| Crystal | Space group | System | observed | Functional | Remark | Result |
|---|---|---|---|---|---|---|
| rhombohedral In₅B₂PSb₆ | R3m | - | - | PET-OMat-S (machine-learned potential) | - | isotropic shear modulus μ (Hill approximation) 19.29 GPa; VRH Young's modulus 50.71 GPa; second-order elastic constant C11 67.12 GPa; second-order elastic constant C12 28.89 GPa; second-order elastic constant C13 31.69 GPa; second-order elastic constant C33 97.64 GPa |
| Hf2GeS4Se2 | Cm | -0.5% uniaxial strain along [010] | - | DFT-LDA | - | volume per atom 21.7 Å^3/atom |
| trigonal SrRu₂O₆ | P3̄1m | -1.5% biaxial strain parallel to (0001) | - | DFT (r2SCAN) | - | E(ε) − E(0) 5.054 meV/atom; average in-plane stress (tensile positive) -3.755 GPa |
| GaAl2P3 | I-4m2 | +1% biaxial strain in the (001) plane | - | PET-MAD-S 1.6+D3(BJ) (machine-learned potential) | - | volume per atom 20.3 Å^3/atom |
| monoclinic SrW₂O₆ | C2/m | -1% biaxial strain parallel to (001) | - | HISS+SOC | - | lowest zone-center optical phonon frequency (negative if imaginary) 115.8 1/cm |
| rhombohedral PbSi₆C₂Ge₅ | R3m | - | - | optB88-vdW | - | electronic density of states near the Fermi level (within about 0.4 eV) 0.079 states/eV per atom |
| tetragonal HfWSn | I4/mmm | - | - | DFT (PBEsol) | without LO-TO splitting | top zone-centre optical mode 208 1/cm |
| hexagonal TiCu₂ | P6/mmm | - | - | DFT (PBEsol) | - | intrinsic resistivity at 300 K 22.6 μΩ cm |
| InAl5P6 | C222 | - | - | PET-OMAD-S (machine-learned potential) | - | bulk modulus B 80 GPa |
| rhombohedral Ba₂AuO₂Cl | R3̄m | - | - | HSEsol | - | calculated Eg^dir 3.465 eV |
| rhombohedral In₃Al₂P₄Sb | R3m | at the lattice parameters of In₃Ga₂P₄Sb | - | hybrid DFT (HSE06) | doubtful | calculated Eg^dir 0.240 eV |
| orthorhombic NbPtZn | Cmcm | - | - | DFT (PBEsol) | - | enthalpy of formation -0.40 eV atom⁻¹ |
| rhombohedral Li₂MgZnN₂ | R3m | - | - | DFT (r2SCAN) | - | cell parameter a 3.476 Å; c 16.98 Å; crystallographic density Dx 3.689 g cm⁻³; average nearest-neighbor distance 2.095 Å |
| monoclinic Mg₂HfO₄ | C2/m | -1.5% biaxial strain parallel to (100) | - | hybrid DFT (HSE06) | - | calculated Eg^dir 5.624 eV |
| ScSbSe | P4/nmm | +3% uniaxial strain along [001] | - | DFT-LDA | - | volume per atom 23.3 Å^3/atom |
| orthorhombic Ti₂CuAl | Amm2 | - | - | vdW-DF3-opt2 | - | volume per atom 15.3 Å^3/atom |
| α-Sr₂VO₄ | - | - | - | AM05 | - | electronic density of states near the Fermi level (within about 0.2 eV) 0.325 states/eV per atom; spin polarisation near the Fermi level 82.02 %; highest spin moment of any atom 0.748 μ_B |
| GaCl | Cmcm | -0.8% uniaxial strain along [001] | - | PET-OMat-S+D3(BJ) (machine-learned potential) | doubtful: it relaxed to a cell whose proportions differ from the given one's by over 8% | volume per atom 26.3 Å^3/atom |
| TaPd2 | Immm | -0.75% uniaxial strain along [001] | - | DFT (PBEsol) | - | electronic density of states near the Fermi level (within about 0.2 eV) 0.585 states/eV per atom; Fermi velocity averaged over the Fermi surface 5.316 10⁵ m/s; E(ε) − E(0) 0.702 meV/atom; uniaxial stress σ (positive in tension) -2.038 GPa |
| hexagonal CrSi₂ | - | -1.5% biaxial strain parallel to (0001) | - | DFT (PBEsol) | - | E(ε) − E(0) 7.702 meV/atom; average in-plane stress (tensile positive) -7.346 GPa |
| Cu2ZnTiS4 | I-42m | - | - | hybrid DFT (HSE06) | - | crystallographic density Dx 3.981 g cm⁻³; average nearest-neighbor distance 2.300 Å; cell parameter a 5.384 Å; c 10.61 Å; mean distance d_avg of the 4 nearest atoms from the Zn site 2.359 Å |
| D019 WCo3 | P63/mmc | -3% uniaxial strain along [0001] | - | LDA+SOC | - | magnetic moment per atom 0.06 Bohr magnetons per atom |
| TaRe2MoP4 | P3m1 | - | - | DFT (r2SCAN) | - | electronic density of states near the Fermi level (within about 0.2 eV) 0.509 states/eV per atom |
| orthorhombic Li₃IrO₄ | Cmmm | - | - | DFT (PBEsol) | not the ground state | bulk modulus B 99 GPa |
| monoclinic CaCdBi₂S₄Br₂ | C2/m | - | - | MACE-MPA-0 (machine-learned potential) | - | volume per atom 27.2 Å^3/atom |
| monoclinic HfSe₃ | P2₁/m | +1.5% [100]/[010] shear strain | unstrained HfSe3 (type B, P21/m): highest zone-centre phonon 296 cm⁻¹ (Ag diatomic stretching mode, Raman scattering) | rVV10 | doubtful: the smearing may have much effect on the result; without LO-TO splitting | top zone-centre optical mode 259 1/cm |
| monoclinic HgPbSn₂Te₄ | P2/m | - | - | DFT (PBEsol) | - | electronic density of states near the Fermi level (within about 0.2 eV) 0.329 states/eV per atom; isotropic shear modulus μ (Hill approximation) 14.39 GPa; VRH Young's modulus 39.18 GPa; Voigt-Reuss-Hill Poisson ratio ν_VRH 0.362; longitudinal sound velocity vl (polycrystalline) 2.912 km s⁻¹; aggregate shear-wave velocity VS 1.355 km s⁻¹ |
| hexagonal La₃CuAl₃Si₂ | P6̄2m | - | - | PET-OMat-S (machine-learned potential) | without LO-TO splitting | top zone-centre optical mode 267 1/cm |
| hexagonal BaAgSn | P6̄m2 | - | - | AM05 | - | calculated band-gap energy 0.00 eV |
| cubic CoGe₂ | Fm3̄m | - | - | LAK | - | electronic density of states near the Fermi level (within about 0.4 eV) 0.537 states/eV per atom |
| monoclinic NaLiZrSe₃ | C2/m | ε_biax = +1.6% in the (001) plane, all other strains zero | - | DFT (r2SCAN) | - | E(ε) − E(0) 3.781 meV/atom; average in-plane stress (tensile positive) 1.628 GPa |
| tetragonal Ga₃PSb₂ | I4̄m2 | at a pressure of 0.5 GPa | - | PET-OMat-S (machine-learned potential) | - | average κL at room temperature 14.35 W/m-K; κ_lat ⊥ c at room temperature 15.61 W/m-K; average κL at room temperature (isotopically pure) 14.60 W/m-K |